Calculated properties

Formula, System, Functional, Remark, Gallium-71 quadrupolar coupling C_Q [MHz]
amorphous Ga-Zn oxide (Ga:Zn = 2:1), "Ga atom (bonded to 4 O; 2.46 Å from the defect) at interstitial H (charge +1; as a hydroxyl; nearest metals Ga at 2.4 Å, Ga at 2.5 Å, Zn at 2.5 Å, Ga at 2.6 Å and Ga at 3.4 Å)", HSE06 on r2SCAN geometries, such values missed their lab check; a learned potential made the glass; includes a lasting rearrangement of the glass, 8.6
non-crystalline In-Ga oxide of metal composition In:Ga = 3:1, "Ga atom (bonded to 4 O at 1.82 to 1.89 Å) (the lower in coupling of 2 such), pristine structure from quench run 6", HSE06 on r2SCAN geometries, such values missed their lab check; a learned potential made the glass, 13.6